Calculated properties

crystalline NbTiC₂ deposited on a-HfO₂ was studied in r2SCAN (remark: a learned potential made the glass), where its work function of the parted electrode equals 3.566 eV and its unrelaxed work of separation equals 1.775 J/m².

Within r²SCAN+rVV10 with HSE06 band edges, the La₂SiO₅ (−101)/Au (001) interface is found to have an electron barrier of 3.47 eV.

a film of CuSe₂ (010) on Ba₃SiO₅ (112) was studied in r²SCAN+rVV10 with HSE06 band edges (remark: this method failed a lab check: a barrier's change between two metals on one substrate), where its electron barrier equals 4.45 eV and its hole barrier equals 0.49 eV.

the PtSi (101)/BiF₃ (101) interface was studied in r²SCAN+rVV10, where its shortest distance across equals 1.66 Å and its interface dipole equals -0.48 eV.

amorphous Hf0.6Ga0.4O1.31N0.33 on SiGe3 was studied in r2SCAN (remark: a learned potential made the glass; this method failed its lab check), where its insulator density equals 7.750 g/cm³ and its insulator's optical permittivity equals 4.307.

Within r²SCAN+rVV10, the Fe₃Al₂Si₄ (010)/Sb₂Te₃ (0001) interface (remark: this method failed a lab check: work of separation) is found to have a work of separation of 1.51 J/m².

Within r2SCAN, Re/CdTe (001) is found to have an interface energy of 1.72 J/m².

crystalline Zr₃TiN₄ deposited on a-Al₂O₃ was studied in r2SCAN (remark: a learned potential made the glass; this method failed its lab check), where its effective work function equals 2.967 eV.